DFT results

Crystal	Space group	Case	Theory	Remark	Result
TiIrGa₅	P4/mmm, #123	Li_Ga (11-fold site), 1 in 20	r2SCAN	-	mean distance from the doped site to its 11 nearest neighbours 2.804 Å; change in volume per atom 0.836 %
NbAu2	P6/mmm	Zr substituting for Au, 5.56% Zr	r2SCAN	-	mean distance from the doped site to its 11 nearest neighbours 2.884 Å; change in volume per atom 1.063 %
FeAl₆	Cmcm, #63	Na_Al (site 2 of 3), 1 in 24	r2SCAN	doubtful: the result may have an error that comes from the set-up or the analysis	mean distance from the doped site to its 11 nearest neighbours 2.827 Å